1. a-ZrSiO₄, reaction Si-O + H2 → Si-H + H-O of one molecule with one Si-O bond, local environment of one typical 1.67 Å bond: 4 O around the attacked Si, 1 Si and 2 Zr around the leaving O, whose remaining bonds make 126° and 129° with that bond: rev-vdW-DF2 on r2SCAN+rVV10 geometries (remark: not checked against measurements; a learned potential made the glass; the search is unsure in glasses with a metal) reactant complex energy with respect to the isolated molecule and the empty glass 0.22 eV
2. Sc-site Ru at the commensurate Al₃Sc(111)/TaN(0001) heterointerface, with TaN in the WC structure type and N-terminated, A = 0.87 nm² per solute, coincidence lattice of 1:4 surface meshes, azimuthal rotation 0°, TaN strained by -1.6% and -1.6%: GGA-PBEsol (remark: the same calculation in r2SCAN missed its lab check; an idealized interface, with no sites tried inside the TaN; the conductor would break within itself first; the fracture surfaces are metastable) Rice-Wang strengthening energy per solute atom (positive = strengthening, negative = embrittling), solute remaining on the Al₃Sc surface -0.73 eV
3. one Pd atom filling a monovacancy 4.6 Å beneath the Ta(110) surface: BEEF-vdW on rescaled rev-vdW-DF2 geometries (remark: the same calculation in rev-vdW-DF2 missed its lab check on pure metals) formation energy of substitutional Pd on the Ta site (referenced to the elemental solids) -0.63 eV
4. a-In–Ga–Zn–O with cation ratio In:Ga:Zn = 5:1:3, Ga atom (bonded to 4 O; to 5 O without the defect; 3.18 Å from the defect) at interstitial H (charge -1; as a hydroxyl; nearest metals Zn at 2.4 Å, Zn at 2.5 Å, In at 2.7 Å, In at 3.0 Å and Zn at 3.1 Å): LAK on r2SCAN geometries (remark: such values missed their lab check; a learned potential made the glass; it may ionize in a larger cell; metals trap two of the electrons, and in HSE06 such forms are almost never as stable as charge +1; the sign means little, as η is near 1) quadrupole interaction constant C_Q of the ⁷¹Ga nucleus -11.7 MHz
5. reaction Ni(CO)4* → Ni(CO)3* + CO* on Ni-terminated δ-Ni2Si(100) (axes b < a < c) precovered with 2.9 N(CH3)2 per nm², 1.05 nm² of surface per periodic cell: harmonic transition-state theory on RPBE//rev-vdW-DF2 (remark: the layer rearranges into a higher form than its reference, and a lower one may exist; the saddle is mainly another motion than the bond's breaking; may be too fast, as any rise to the separated fragments isn't counted) log10(s_r) at 300 °C, with s_r the reactive sticking coefficient without blocking by the layer -7.5
6. reaction Ru(PhEt)(chd)* → Ru(chd)* + PhEt* on Ru(0001) precovered with 3.8 NH per nm², 1.59 nm² cell, PhEt: ethylbenzene, chd: 1,3-cyclohexadiene: harmonic transition-state theory on r2SCAN+rVV10//rev-vdW-DF2 (remark: the same calculation in rev-vdW-DF2 missed its lab check on clean surfaces' barriers; any barrier to entering the layer is left out; may be too fast, as any rise to the separated fragments isn't counted) log10(s_r) at 300 °C, with s_r the reactive sticking coefficient without blocking by the layer -0.3
7. reaction TiCpCl3* → TiCpCl2* + Cl* on Si-terminated C54-TiSi2(111) precovered with 7.3 CH3 per nm², 1.36 nm² of surface per periodic cell: harmonic transition-state theory on optB88-vdW//rev-vdW-DF2 (remark: the same calculation in rev-vdW-DF2 missed its lab check on clean surfaces' barriers; the barrier may be too high, as the path starts above the reactants' lowest state; the surface itself rearranges; counts from the reactant's rearranged layer; the top may be too high, as its layer is in a higher form than the reactant's; may include a further rebuilding of the surface; may be too fast, as any rise to the separated fragments isn't counted) log10(s_r) at 300 °C, with s_r the reactive sticking coefficient without blocking by the layer -8.4
8. bromellite (BeO), lithium-vacancy pair (Li_Be–V_O), lowest-energy configuration for each charge state: HSE (remark: not checked against measurements) (0/-1) thermodynamic transition level above the valence band edge 4.95 eV, pressure coefficient of the (0/-1) transition level relative to the valence band maximum -12 meV/GPa, pressure coefficient of the energy separation from the (0/-1) level up to the CBM 62 meV/GPa
9. amorphous In-Ga-Zn oxide (In:Ga:Zn = 1:3:6), Zn atom (bonded to 4 O; 3.07 Å from the defect) at interstitial H (charge -1; as H on metal; nearest metals Zn at 1.6 Å, Zn at 1.8 Å, Ga at 2.5 Å, Zn at 3.1 Å and Zn at 3.3 Å): r²SCAN (remark: not checked against measurements; a learned potential made the glass; usually not the lowest form at this charge; without the cell's charged background, about 0.2 eV higher per unit of positive charge; with the core hole its sign may differ) Zn 1s binding energy shift without final-state effects, relative to the Zn average in the defect-free film 0.07 eV, initial-state chemical shift of the Zn 1s XPS binding energy from the same atom's defect-free value 0.13 eV
10. a 4-atom Cu cluster on bare Ge(100), with buckled dimers (p(2×2)), lowest form found, unreacted with the surface: r2SCAN+rVV10 (remark: this method missed its lab check; includes a change of depth between the clusters) energy required to break up into separate 2- and 2-atom clusters on the surface -0.20 eV
11. monoclinic ZrO₂ (space group #14), aluminum-scandium pair (Al_Zr–Sc_Zr), charge -1, spin 1/2, about C1 symmetry, nucleus: Zr with 7 O at 2.05 to 2.30 Å, 4.76 Å from the atom with the most spin: DD-PBE0 on HSE06 geometries (remark: this charge is never the stable one) quadrupole interaction constant eQV_zz/h for zirconium-91 -28.3 MHz, spin density integrated over the atom's Voronoi cell 0.001 electrons
12. chlorinated rutile TiO2(110), with 2.6 terminal Cl and 2.6 bridging Cl per nm², C atom (bonded to 3 H and O) of intact adsorbed MeOH, 0.87 nm⁻² coverage: r2SCAN+rVV10 C–H bond length 1.09 Å, C–O bond length 1.44 Å, vertical position with respect to the top non-H surface atom prior to adsorption 0.5 Å
13. gas-phase reaction SiF₃I + HI → SiF₂I₂ + HF: ωB97M-V//ωB97X-D3(BJ) κ_Eckart (highest TS, 100 °C) 1, κ_Eckart (highest TS, 200 °C) 1, κ_Eckart (highest TS, 300 °C) 1, κ_Eckart (highest TS, 400 °C) 1
14. ordered Hf₀.₅Zr₀.₅O₂ (space group #4), zinc at the zirconium position (Zn_Zr), chemically ordered alloy: DD-RSH-CAM (0/-2) thermodynamic transition level above the valence band edge 2.08 eV, (0/-2) thermodynamic transition level below the conduction band edge 4.64 eV
15. AlN(101̄0) with one NH₂ on each surface Al atom and one H on each surface N atom, Zn atom (in C2H5Zn; bonded to C, and to 2 N of the surface) of the adsorbed product of the step N-H* + ZnEt2 → N-ZnEt* + C2H6, 1.08 nm⁻² coverage: r2SCAN+rVV10 (remark: the product may have lower forms) Zn–C bond length 1.96 Å, closest Zn–N contact distance to the surface 1.97 Å, longest Zn–N bond length to the surface 2.07 Å, vertical position with respect to the top non-H surface atom prior to adsorption 0.1 Å
16. a-In–Ga–Zn–O with cation ratio In:Ga:Zn = 2:3:1, O atom (bonded to 1 In, 1 Ga and 1 Zn; 3.39 Å from the defect) at an O vacancy (charge 0; the missing O was bonded to 2 Ga and 1 Zn; nearest metals Ga at 1.5 Å, Zn at 1.8 Å, In at 2.5 Å, Ga at 3.0 Å and Zn at 3.2 Å): HSE06 on r2SCAN geometries (remark: such values missed their lab check; a learned potential made the glass) NQCC C_Q for ¹⁷O 1.87 MHz
17. low-density non-crystalline InGaZnO₄ (mass density 5.24 g/cm³), In atom (bonded to 5 O; 3.89 Å from the defect) at an O vacancy (charge 0; the missing O was bonded to 2 Ga and 1 Zn; nearest metals Ga at 1.3 Å, Ga at 1.5 Å, Zn at 3.1 Å, Ga at 3.9 Å and In at 3.9 Å): r²SCAN (remark: such values missed their lab check, which had only other elements; a learned potential made the glass) ¹¹⁵In NQCC (C_Q) 129 MHz, asymmetry η_Q of the quadrupole coupling tensor 0.33
18. reaction of H₃PO₄ with ZrF₃–OZr(OH)₃ (model compound for ZrO₂) that cleaves the Zr–O linkage in aqueous solution, microsolvated by 3 additional H2O, etchant at 1 M, associative route (new group binds the metal first), not the lowest identified: ωB97M-V/SMD//B3LYP-D4 (remark: this method missed its lab check; the metal has fewer neighbors than in many solids, so may react far more easily than its film; the metal may hold too few waters; ωB97M-V's barriers on metals are below measured ones; forms with a further bridge, which can be much lower, were left out) largest free energy barrier at 25 °C measured from the reactants or any preceding minimum 46.6 kJ mol⁻¹
19. HfN (space group #225), iridium diffusion via vacancies, N-substitutional, in a pair with V_N, rich limits at Δμ_i = 0 or zero vacancy formation energy, whichever is reached first, without other compounds: r²SCAN (remark: this method missed its lab check; diffusion in real samples may be far faster) Hf-rich activation energy for diffusion via equilibrium vacancies 3.21 eV, N-rich activation energy for diffusion via equilibrium vacancies 4.10 eV
20. OsAl (space group #221), rhenium at the aluminum position (Re_Al): RPBE on r2SCAN geometries (remark: not checked against measurements) defect formation energy of dissolved Re, chemical potentials fixed by bulk Re and bulk Al 0.91 eV
21. OH-terminated α-cristobalite SiO₂(101) with 4.9 single Si-OH groups per nm², band of the Si-O stretch of OH bonded to Si (mixed with the bend of OH bonded to Si; motion of the slab's own bonds; the higher in wavenumber of 2 such; 2 modes per cell) at the reacting site after the step Hf-O-H* + SiMe3(NMe2) → Hf-O-SiMe3* + HNMe2 (earlier: HfCl4 binds at O-H and loses Cl as HCl, then H2O replaces the grafted group's Cl with OH, releasing HCl (three times)), cell covering 1.6 square nanometres: r2SCAN+rVV10 (remark: not checked against measurements; the product may have lower forms) infrared intensity per cell for polarization perpendicular to the surface 180 km/mol
22. Al(CH3CH(CH2)CH3)2(iPr-amd) adsorbed on Al/Cu-terminated η2-CuAl(001) (axes b < c < a), iPr-amd: N,N'-diisopropylacetamidinate: RPBE//rev-vdW-DF2 (remark: the same calculation in rev-vdW-DF2 missed its lab check; some starts fell apart, so it may be short-lived) binding energy to the surface (negative if bound) 1.34 eV, E_f (vs. Al(s), CH₄(g), NH₃(g), H₂(g)) 15.16 eV
23. short-circuited stack of SrO-terminated SrRuO₃(001) bottom electrode, tetragonal P4mm PbTiO₃ (001) film and Al(001) top electrode, 17 cation planes with TiO₂ terminal layers, cubic perovskite SrRuO₃ plus fcc Al taking the film's in-plane lattice constant, abrupt single-domain, P down, numbering from the interface with negative polarization bound charge: r2SCAN+rVV10 (remark: not checked against measurements; an electrode reconstructed) average cation Bader charge in cation layer 7 2.28 e, average cation Bader charge in cation layer 8 1.42 e, average cation Bader charge in cation layer 9 2.28 e, average cation Bader charge in cation layer 10 1.43 e, average cation Bader charge in cation layer 11 2.28 e, average cation Bader charge in cation layer 12 1.43 e
24. adsorbate-free W (110) facet, adsorbed product of the step Et* → CH2=CH2* + H* (earlier: Et is adsorbed alone), 0.88 nm⁻² coverage: r2SCAN on r2SCAN+rVV10 geometries (remark: the product may have lower forms) work function after adsorption 4.40 eV